Task: estimate the PET-OMAD-S+D3(BJ) (machine-learned potential) result for O3SZn4 [P-43m].
Answer: θD^el 335.5 K

Task: estimate the PET-OMat-S (machine-learned potential) result for C5Ge5SiSn [Pm].
Answer: θD^el 491.2 K

Task: estimate the SevenNet-0 (machine-learned potential) result for B4C4CaPb [I422].
Answer: θD^el 417.7 K

Q: What does PBEsol give for GePdPtSi [Pmc21]?
A: The θD^el is 328.3 K.

Q: What does PBE give for In2AsO5 [P-1]?
A: The θD^el is 359.3 K.

Q: What does WC give for GeMg4Si [P4/mmm]?
A: The θD^el is 508.5 K.

Q: What does PBEsol give for YScInN3 [I4mm]?
A: The θD^el is 592.3 K.

Task: estimate the rigid-ion Morse (force field) result for BaO9SnSr2Zr2 [Cmmm].
Answer: θD^el 555.8 K